| compound | case | method | remark | result |
|---|---|---|---|---|
| clean (110) facet of W | reaction C9H13O3Si* + H2 → SiPh(OMe)3 + H* at a full inhibitor layer of trimethoxy(phenyl)silane (bound by SiPh(OMe)3 → SiC9H13O3* + ½ H2; 1.3 per nm²), 1.48 nm² periodic slab, gas held at 10 Pa | transition-state theory on rev-vdW-DF2//r2SCAN+rVV10 | r2SCAN+rVV10 missed its lab check on layers' densities and losses; some of the layer's molecules broke further as it was packed | Arrhenius activation energy for reaction from the adsorbed state (250 °C) 0.48 eV; log10 of the forward rate constant from the adsorbed state (s⁻¹) at 250 °C 7.0; log kb (base 10, backward reaction, s⁻¹) at 250 °C -1.0; EA (Arrhenius) for volatile product desorption at 250 °C 3.51 eV; log10 k_des (k_des in s⁻¹) for the gaseous product at 250 °C -11.2; log10 of the probability of reaction per gas-surface collision at 250 °C -16.2 |
| clean (0001) facet of Ru | reaction C2F3O2* + H2 → CF3COOH + H* at a full inhibitor layer of CF3COOH (bound by CF3COOH → C2O2F3* + ½ H2; 6.3 per nm²), 1.57 nm² periodic slab, gas held at 10 Pa | transition-state theory on rev-vdW-DF2//r2SCAN+rVV10 | r2SCAN+rVV10 missed its lab check on layers' densities and losses | Arrhenius activation energy for reaction from the adsorbed state (250 °C) 0.81 eV; log10 of the forward rate constant from the adsorbed state (s⁻¹) at 250 °C 4.8; log kb (base 10, backward reaction, s⁻¹) at 250 °C 8.3; log10 of the probability of reaction per gas-surface collision at 250 °C -6.9 |
| OCH3-functionalized α-cristobalite SiO2(101) (4.9 groups nm⁻²) | reaction Ru(tmm)(CO)3 → Ru(tmm)(CO)2* + CO (Ru(tmm)(CO)3 = tricarbonyl(trimethylenemethane)ruthenium), 1.63 nm² supercell | r2SCAN+rVV10 | not checked against measurements | E(adsorbed products) − E(separated reactants) 0.96 eV; reaction energy between isolated reactants and isolated products 1.12 eV; energy of desorption of the volatile product 0.16 eV |
| bare TiN(100) surface | reaction [C6H6N]* + Ru(cymene)(chd) → [C6H6N]Ru(cymene)* + chd (Ru(cymene)(chd) = (1,3-cyclohexadiene)(p-cymene)ruthenium) at a full inhibitor layer of aniline (bound by aniline → C6H6N* + ½ H2; 4.5 per nm²), 1.78 nm² periodic slab, gas held at 10 Pa | transition-state theory on optB88-vdW//r2SCAN+rVV10 | not checked against measurements; from a constrained structure, not a true saddle; with estimated vibrations | log10 of the forward rate constant from the adsorbed state (s⁻¹) at 250 °C -48.5 |
| amorphous HfO2 with 6.7 OH per nm² | reaction O-[C3H9Si]* + GaMe3 → O-GaMe2* + [C3H9Si]Me (GaMe3 = trimethylgallium) at a full inhibitor layer of (dimethylamino)trimethylsilane (bound by SiMe3(NMe2) + H* → SiC3H9* + C2H7N; 2.5 per nm²), less one molecule per cell,, 1.19 nm² cell | ωB97M-V//r2SCAN+rVV10 | not checked against measurements; one patch of a glass that a learned potential made | apparent activation energy relative to the separated reactants 1.27 eV; activation energy from the adsorbed state 2.41 eV; E(adsorbed products) − E(separated reactants) -0.20 eV; reaction energy between isolated reactants and isolated products 0.30 eV |
| Si(100)-(2×1), with one Cl on each dimer atom | reaction MoCl5 → MoCl4* + Cl* (opening one of the surface's Si-Si bonds), 1.18 nm² cell | optB88-vdW//r2SCAN+rVV10 | not checked against measurements; the path runs on past a lower product | E(adsorbed products) − E(separated reactants) 0.73 eV |
| hydroxylated monoclinic ZrO2(-111), with 4.5 bridging OH per nm², carrying the product of O-H* + MoOF4 → O-MoOF3* + HF | reaction MoOF3* + H2 → MoHF3(OH)*, 1.33 nm² supercell | rev-vdW-DF2//r2SCAN+rVV10 | not checked against measurements; includes a rearrangement of the surface | activation energy from the adsorbed state 1.45 eV |
| amorphous Ta2O5 at 4.7 OH per nm² with surface O-MoOF3* formed via O-H* + MoOF4 → O-MoOF3* + HF | reaction MoOF3* + H2 → MoHOF2* + HF, 1.27 nm² supercell | r2SCAN+rVV10 | an unconfirmed saddle; one patch of a glass that a learned potential made; the precursor's own reaction is doubtful; the slab has a lower form | qB(reacting Mo, TS) from Bader charge analysis 2.78 e; qB(reacting F, TS) from Bader charge analysis -0.72 e |
| native oxide of molybdenum, modeled as amorphous MoO3 with 4.1 OH per nm² | reaction O-H* + Ru(tmm)(CO)3 → O-Ru(CO)3(tmm·H)* (Ru(tmm)(CO)3 = tricarbonyl(trimethylenemethane)ruthenium) at a full inhibitor layer of aniline (bound by aniline + OH* → C6H6N* + H2O; 2.7 per nm²), 1.46 nm² periodic slab, gas held at 10 Pa | transition-state theory on r2SCAN+rVV10 | not checked against measurements; a structure isn't fully relaxed; a surface atom is drawn up, over an unknown barrier; from a constrained structure, not a true saddle; one patch of a glass that a learned potential made; the product can fall back, so it assumes a further step that takes 1 s; with estimated vibrations | common logarithm of the net per-site reaction rate in s⁻¹ at 150 °C, competition from other reactions ignored -16.1; common logarithm of the net per-site reaction rate in s⁻¹ at 250 °C, competition from other reactions ignored -15.6; common logarithm of the net per-site reaction rate in s⁻¹ at 350 °C, competition from other reactions ignored -15.2 |
| a-Al2O3 slab with 7.2 surface OH per nm² | reaction MoCl5 → MoCl4* + Cl* at a full inhibitor layer of FC6H4NH2 (bound by FC6H4NH2 + OH* → C6H5NF* + H2O; 3.6 per nm²), less one molecule per cell,, 1.11 nm² supercell | optB88-vdW//r2SCAN+rVV10 | not checked against measurements; in the adsorbed product the ligand only bridges to the surface; one patch of a glass that a learned potential made; the slab has a lower form | E(adsorbed products) − E(separated reactants) -1.36 eV |
| clean (111) facet of Cu | reaction [C4H3S]* + Ru(tmm)(CO)3 → [C4H3S]Ru(tmm)(CO)2* + CO (Ru(tmm)(CO)3 = tricarbonyl(trimethylenemethane)ruthenium) at a full inhibitor layer of thiophene (bound by thiophene → C4H3S* + ½ H2; 4.7 per nm²), less one molecule per cell,, 1.48 nm² periodic slab, gas held at 10 Pa | transition-state theory on rev-vdW-DF2//r2SCAN+rVV10 | not checked against measurements; an unconfirmed saddle; the separated products may be too high; with estimated vibrations | common logarithm of the net per-site reaction rate in s⁻¹ at 150 °C, competition from other reactions ignored -18.9; common logarithm of the net per-site reaction rate in s⁻¹ at 250 °C, competition from other reactions ignored -15.5; common logarithm of the net per-site reaction rate in s⁻¹ at 350 °C, competition from other reactions ignored -13.2 |
| bare Mo(110) | Mo(CO)6 adsorbed on a full inhibitor layer of N,N-dimethylaniline (bound by PhNMe2 → C8H10N* + ½ H2; 2.0 per nm²), less one molecule per cell,, 1.54 nm² cell | transition-state theory on optB88-vdW//r2SCAN+rVV10 | not checked against measurements; the adsorbed molecule has taken so much charge that it has all but reacted; with estimated vibrations | Arrhenius activation energy of molecular desorption at 250 °C 4.90 eV; 150 °C rate constant for desorption as the intact molecule, as log10(k/s⁻¹) -37.9; 250 °C rate constant for desorption as the intact molecule, as log10(k/s⁻¹) -26.7; 350 °C rate constant for desorption as the intact molecule, as log10(k/s⁻¹) -19.1 |
| amorphous Si3N4 with 4.3 NH2 and 4.3 NH per nm², carrying the product of N-H* + Ru(dmpd)2 → N-Ru(dmpd)* + Hdmpd | reaction Ru(dmpd)* + H2 → RuH* + Hdmpd, 1.16 nm² supercell | r2SCAN+rVV10 | one patch of a glass that a learned potential made; the precursor's own reaction is doubtful; the saddle covers only part of the step; the slab has a lower form | qB(reacting Ru, TS) from Bader charge analysis 0.83 e |
| Si(110), with one H on each top Si atom versus amorphous SiO2 with 4.1 OH per nm² | initial uptake of HfCl4 with no inhibitor, precursor at 10 Pa | transition-state theory on r2SCAN+rVV10 (no better than guessing on published processes) | this method missed its lab check on sticking probabilities; first steps on ideal surfaces, not a film's selectivity; one patch of a glass that a learned potential made; the limits are for a further step that takes 1 s or no time; the slab has a lower form; this approach missed its lab check on selectivity | lower limit of the decimal logarithm of the uptake rate on H-passivated Si(110) relative to that on SiO2 at 150 °C -26.1; lower limit of the decimal logarithm of the uptake rate on H-passivated Si(110) relative to that on SiO2 at 250 °C -21.9; lower limit of the decimal logarithm of the uptake rate on H-passivated Si(110) relative to that on SiO2 at 350 °C -19.0; upper limit of log₁₀ of R(H:Si(110))/R(SiO2) at T = 150 °C -17.4; upper limit of log₁₀ of R(H:Si(110))/R(SiO2) at T = 250 °C -14.9; upper limit of log₁₀ of R(H:Si(110))/R(SiO2) at T = 350 °C -13.1 |
| bare TiC(100) | bis(ethylcyclopentadienyl)ruthenium adsorbed, 1.21 nm² cell | rev-vdW-DF2//r2SCAN+rVV10 | not checked against measurements | molecular adsorption energy (negative if bound) -0.85 eV |